DFT results

With r²SCAN, we obtain for the C-Sn pair (C(i)–Sn(Si)) in elemental silicon (charge +1, Cs symmetry, local vibrational mode: the highest of 2) a kinetic energy distribution (KED) fraction for the C atom in the defect of 0.82, a kinetic energy distribution (KED) fraction for one silicon atom 1.82 Å from the defect's carbon of 0.07, a kinetic energy distribution (KED) fraction for one silicon atom 1.78 Å from the defect's carbon of 0.07, a kinetic energy distribution (KED) fraction for one silicon atom 1.83 Å from the defect's carbon of 0.04 and a displacement angle θ relative to ⟨111⟩ (defect C) of 8 degrees.
Calculations on C on Si's site next to interstitial H in beta-Si3N4 (P63/m) (charge -1, Cs symmetry, local vibrational mode: the 3rd highest of 4 found about its light atoms, a bend or wag of H across its bond to C) with r²SCAN (remark: the defect has a further local mode, which wasn't calculated) yield a kinetic energy distribution (KED) fraction for the H atom in the defect of 0.92, a fractional contribution to the kinetic energy of the mode from one nitrogen atom located 1.55 Å from the defect carbon of 0.03, a fractional contribution to the kinetic energy of the mode from one nitrogen atom located 1.54 Å from the defect carbon of 0.03, a kinetic energy distribution (KED) fraction for the C atom in the defect of 0.02 and a polar angle θ of the displacement relative to c (defect H) of 0 degrees.